[HISS+SOC] Cd2MgSe3(100) surface (C2/m), 11.8 Å film: ionization potential (IP) = 5.8 eV
[r2SCAN] IrPTe(010) surface (Pca2_1), 12.1 Å film: ionization potential (IP) = 5.2 eV
[PBEsol] iridium tetrafluoride(100) surface (Fdd2), 9.4 Å film: ionization potential (IP) = 7.3 eV
[r2SCAN] Ca3STe2(11-20) surface (P-3m1), 4.3 Å film: ionization potential (IP) = 5.0 eV
[r²SCAN+rVV10] Cd2OTe(110) surface (I-42d), 6.1 Å film: ionization potential (IP) = 5.4 eV
[PBEsol] ordered CdS0.8Te0.2(100) surface (I-4m2), 8.5 Å film: ionization potential (IP) = 5.3 eV
[r2SCAN] Fe2HfF8 (I-42m), (110) surface, 10.4 Å film: ionization potential (IP) = 5.3 eV
[r2SCAN] scandium(III) selenide(010) surface (P2_1/m), 3.8 Å film: ionization potential (IP) = 6.3 eV
[HSE06] brannerite Ti2UO6(110) surface, 3.4 Å film: ionization potential (IP) = 5.4 eV
[LDA] SnAg2Te3(110) surface (Cmc2_1), 20.2 Å film: ionization potential (IP) = 5.0 eV
[PBEsol] CdAg2SiSeTe3(010) surface (Cm), 8.8 Å film: ionization potential (IP) = 5.3 eV
[rev-vdW-DF2] 12H-CdI2 (P-3m1), sheet, 3 layers: ionization potential (IP) = 6.4 eV
[HSE06] ordered Hg0.4Zn0.6S(100) surface (Imm2), 5.9 Å film: ionization potential (IP) = 6.5 eV
[rVV10] diphosphorus trisulfide (Pmn2_1), isolated sheet, 1 layer: ionization potential (IP) = 6.2 eV
[r²SCAN+SOC] LaO3 (Cmcm), (001) surface, 8.3 Å film: ionization potential (IP) = 4.4 eV
[HSE06] HgCd2Te3(100) surface (Imm2), 9.2 Å film: ionization potential (IP) = 5.6 eV
[r2SCAN] HfTl2Se3(010) surface (P2_1/m), 5.9 Å film: ionization potential (IP) = 5.5 eV
[r²SCAN+SOC] Ge3Se4(010) surface (C2/m), 7.4 Å film: ionization potential (IP) = 5.3 eV
[HSE06] TlAg2AsS4(010) surface (I222), 10.2 Å film: ionization potential (IP) = 5.9 eV
[HSE06] Al2PAs (Pca21), (100) surface, 6.8 Å film: ionization potential (IP) = 6.2 eV
[PBEsol] Ru2BaO6(11-20) surface (P-31m), 5.3 Å film: ionization potential (IP) = 5.1 eV
[PBEsol] TiIn2F6(010) surface (C2/m), 15.0 Å film: ionization potential (IP) = 6.2 eV
[r²SCAN+rVV10] TlCaBr3 (P2_1/m), isolated sheet, 2 layers: ionization potential (IP) = 6.6 eV
[PBEsol] InGaSSe, sheet: ionization potential (IP) = 5.9 eV
[vdW-DF3-opt2] InSb3STe5 (Cm), isolated sheet, 2 layers (remark: doubtful): ionization potential (IP) = 5.3 eV
[rVV10] palladium selenite (C2/m), isolated sheet, 1 layer: ionization potential (IP) = 4.8 eV
[LDA] GaLiSi2O6 clinopyroxene(001) surface (C2/c), 9.9 Å film: ionization potential (IP) = 6.6 eV
[PBEsol] scheelite-type calcium tungsten oxide(101) surface, 4.7 Å film: ionization potential (IP) = 7.3 eV
[r2SCAN] CaO2 (Pna21), (100) surface, 10.5 Å film: ionization potential (IP) = 4.4 eV
[HISS+SOC] NaAlI4 (I-4), (100) surface, 7.1 Å film: ionization potential (IP) = 7.4 eV
[SG4] ordered Ge0.75Si0.25(100) surface (P2_1/m), 13.7 Å film, hydrogen-capped: ionization potential (IP) = 4.2 eV
[PBEsol] V2BiYO8(100) surface (I-4m2), 7.2 Å film: ionization potential (IP) = 7.2 eV